We ran r2SCAN on a film of AgTa on a-HfO₂ (remark: a learned potential made the glass; this method failed a lab check: effective work function on HfO₂) and found that its EWF is 3.840 eV.
We ran r2SCAN on a film of aluminum on a-SiO₂ (remark: a learned potential made the glass) and found that its EWF is 3.903 eV, its vacuum work function of the separated metal slab is 4.117 eV and its work per unit area to separate the interface without relaxation is 0.913 J m-2.
We ran r2SCAN on a film of crystalline niobium carbide on a-Al₂O₃, with 7 interfacial O atoms per nm² (remark: a learned potential made the glass; this method failed its lab check) and found that its EWF is 4.539 eV.
We ran r2SCAN on a film of crystalline TiWN₂ on a-ZrO₂, with 7 interfacial O atoms per nm² (remark: a learned potential made the glass; this method failed its lab check) and found that its EWF is 5.260 eV.
When a film of largely disordered magnesium on a-Al₂O₃, with 2 interfacial O atoms per nm² is calculated with r2SCAN (remark: a learned potential made the glass; this method failed its lab check), the EWF is 3.079 eV.
When Ga3Si on amorphous HfSiO4 is calculated with r2SCAN (remark: a learned potential made the glass; this method failed a lab check: effective work function on HfO₂), the EWF is 4.197 eV.
We ran r2SCAN on crystalline Nb3TiC4 on amorphous ZrO2 with 7 O/nm² between them (remark: a learned potential made the glass; this method failed its lab check) and found that its EWF is 4.058 eV.
When a film of Ru₃Be on a-ZrO₂ is calculated with r2SCAN (remark: a learned potential made the glass; this method failed a lab check: effective work function on HfO₂), the EWF is 4.363 eV.
When a film of crystalline niobium on a-HfSiO₄, with 2 interfacial O atoms per nm² is calculated with r2SCAN (remark: a learned potential made the glass; this method failed its lab check), the EWF is 4.029 eV.
We ran r2SCAN on largely disordered AlCa on amorphous ZrO2 with 2 O/nm² between them (remark: a learned potential made the glass; this method failed its lab check) and found that its EWF is 3.509 eV.
When a film of largely disordered Sc₃Pt on a-HfSiO₄, with 2 interfacial O atoms per nm² is calculated with r2SCAN (remark: a learned potential made the glass; this method failed its lab check), the EWF is 3.563 eV.
We ran r2SCAN on a film of largely disordered BeMo on a-ZrO₂, with 2 interfacial O atoms per nm² (remark: a learned potential made the glass; this method failed its lab check) and found that its EWF is 3.972 eV.
When a film of largely disordered AlCu on a-ZrO₂, with 4.5 interfacial O atoms per nm² is calculated with r2SCAN (remark: a learned potential made the glass; this method failed its lab check), the EWF is 3.622 eV.
When a film of Ta₃Y on a-HfO₂ is calculated with r2SCAN (remark: a learned potential made the glass; this method failed a lab check: effective work function on HfO₂), the EWF is 3.369 eV.
We ran r2SCAN on a film of crystalline Ti₃YC₄ on a-ZrO₂ (remark: a learned potential made the glass; this method failed its lab check) and found that its EWF is 3.413 eV.
We ran r2SCAN on Ru3Zn on amorphous ZrO2 (remark: a learned potential made the glass; this method failed a lab check: effective work function on HfO₂) and found that its EWF is 4.168 eV.
When a film of largely disordered MoSr on a-HfSiO₄, with 2 interfacial O atoms per nm² is calculated with r2SCAN (remark: a learned potential made the glass; this method failed its lab check), the EWF is 3.523 eV.
We ran r2SCAN on a film of crystalline HfTi on a-Al₂O₃, with 7 interfacial O atoms per nm² (remark: a learned potential made the glass; this method failed its lab check) and found that its EWF is 3.214 eV.
We ran r2SCAN on largely disordered AgRe on amorphous ZrO2 with 7 O/nm² between them (remark: a learned potential made the glass; this method failed its lab check) and found that its EWF is 5.156 eV.
When a film of largely disordered Al₃Pt on a-Al₂O₃ is calculated with r2SCAN (remark: a learned potential made the glass; this method failed its lab check), the EWF is 3.586 eV.
We ran r2SCAN on a film of largely disordered AuSr on a-HfSiO₄ (remark: a learned potential made the glass; this method failed its lab check) and found that its EWF is 3.517 eV.
When a film of crystalline TaZn on a-Al₂O₃, with 4.5 interfacial O atoms per nm² is calculated with r2SCAN (remark: a learned potential made the glass; this method failed its lab check), the EWF is 4.394 eV.
We ran r2SCAN on a film of crystalline HfZrC₂ on a-HfO₂, with 2 interfacial O atoms per nm² (remark: a learned potential made the glass; this method failed its lab check) and found that its EWF is 3.416 eV.
We ran r2SCAN on Lu3Hf on amorphous SiO2 (remark: a learned potential made the glass) and found that its EWF is 3.317 eV, its vacuum work function of the separated metal slab is 2.928 eV and its work per unit area to separate the interface without relaxation is 3.285 J m-2.